{"compound": "wurtzite AlN", "system": "vacancy-Si pair (VAl–SiAl), charge -1, spin 1/2, about C1 symmetry, nucleus: Al with 4 N at 1.86 to 1.89 Å, 1.88 Å from the atom with the most spin", "method": "HSE06 hybrid DFT", "quadrupole coupling eQVzz/h of ²⁷Al [MHz]": -4.41, "field-gradient asymmetry η": 0.89, "net spin on the atom (in its Voronoi cell) [electrons]": 0.003, "net s spin on the atom (in its PAW sphere) [electrons]": -0.003, "net p spin on the atom (in its PAW sphere) [electrons]": -0.005, "net d spin on the atom (in its PAW sphere) [electrons]": 0.005}